ωB97X-D3(BJ) gives a gas-phase ligand-exchange intermediate (reactants RhCl3 + BBr3, products RhBrCl2 + BBr2Cl) (S = 0, new bonds formed and old bonds not yet broken) a r_B–Cl (bond formed during the reaction) of 1.85 Å and a MBO of the B–Cl bond that forms in the reaction of 1.01.
ωB97X-D3(BJ) predicts that the gas-phase ligand-exchange reaction BCl2CH3 + Al(CH3)3 → BCl(CH3)2 + Al(CH3)2Cl has a B–Cl bond distance (reacting bond, first reactant) of 1.75 Å, a B–Cl Mayer bond order in the first reactant (reacting bond) of 1.30, a Hirshfeld stockholder charge of the first reactant's boron atom of 0.18 e, an Al–C interatomic distance for the bond undergoing reaction in the second reactant of 1.96 Å, a MBO of the reacting Al–C bond in reactant 2 of 1.05 and a Hirshfeld (stockholder) charge of aluminum in the second reactant of 0.59 e.
ωB97X-D3(BJ) gives the encounter complex for gas-phase conversion of ZrH2Cl2 and BH3 into ZrH3Cl and BH2Cl by ligand exchange (calculated as a singlet) a r_B–Cl (bond formed during the reaction) of 3.91 Å and a MBO of the B–Cl bond that forms in the reaction of 0.00.